First-principles data

ordered Sc₀.₂₅In₀.₂₅Ga₀.₅N (Pc, #7) by DFT (r2SCAN) → magnetization M 0.00 Bohr magnetons per atom
IrCo₃Ge₃Sb₆Se₃ (R3̄, #148) by r2SCAN+rVV10 → magnetization M 0.00 Bohr magnetons per atom